Computed values

- IrCo2Cu2Al10 (P4mm), +2% biaxial strain in the (001) plane: rSCAN density of states N(E) averaged over approximately EF ± 0.4 eV 0.406 states/eV per atom
- CoAuAg2 (Pmm2, no. 25), ↑↓↑↓ spin stacking of (010) planes: DFT-PBEsol density of states N(E) averaged over approximately EF ± 0.4 eV 0.926 states/eV per atom, largest on-site spin moment 1.721 μB, ΔE vs. the FM-initialized calculation 14.47 meV per Co atom
- NbPt3S6Se2 (P2/m, no. 10): PBE+D3(BJ) (remark: doubtful) density of states N(E) averaged over approximately EF ± 0.4 eV 0.355 states/eV per atom
- Zr4Bi5P3 (Pm, no. 6): revPBE density of states N(E) averaged over approximately EF ± 0.4 eV 0.488 states/eV per atom